Simulation summary

rock-salt CaSe in Fm-3m was studied in r2SCAN+rVV10, where its B/G equals 1.44, its longitudinal acoustic velocity equals 5.20 km s⁻¹, its transverse sound velocity equals 3.12 km s⁻¹, its average sound velocity equals 3.45 km s⁻¹, its Debye temperature equals 348 K and its κph,min equals 0.73 W m⁻¹ K⁻¹.

Within r²SCAN, IrPtSi in F4̄3m (remark: metallic, and in good metals electrons carry most of the heat) is found to have a B/G of 2.58, a longitudinal acoustic velocity of 5.06 km s⁻¹, a transverse sound velocity of 2.56 km s⁻¹, an average sound velocity of 2.87 km s⁻¹, a Debye temperature of 346 K and a κph,min of 0.93 W m⁻¹ K⁻¹.

Mg₃Zr₂ in R3̄m was studied in r²SCAN (remark: metallic, and in good metals electrons carry most of the heat), where its B/G equals 2.03, its longitudinal acoustic velocity equals 5.06 km s⁻¹, its transverse sound velocity equals 2.76 km s⁻¹, its average sound velocity equals 3.08 km s⁻¹, its Debye temperature equals 325 K and its κph,min equals 0.74 W m⁻¹ K⁻¹.

Y₂Pd₃PtIn₂ in P3m1 was studied in r²SCAN (remark: metallic, and in good metals electrons carry most of the heat), where its B/G equals 3.22, its longitudinal acoustic velocity equals 4.14 km s⁻¹, its transverse sound velocity equals 1.94 km s⁻¹, its average sound velocity equals 2.18 km s⁻¹, its Debye temperature equals 239 K and its κph,min equals 0.60 W m⁻¹ K⁻¹.